Computed values

Hf2Si2SeS (P4mm), +0.5% uniaxial strain along [001]
functional: rev-vdW-DF2
calculated VBM–CBM gap: 0.00 eV

ordered In<sub>1.5</sub>Ga<sub>0.5</sub>O<sub>3</sub> (R32)
functional: rSCAN
calculated VBM–CBM gap: 1.99 eV